ScAuGe (F-43m), (110) surface, 6.7 Å film
functional: DFT-HSE06
work function: 4.27 eV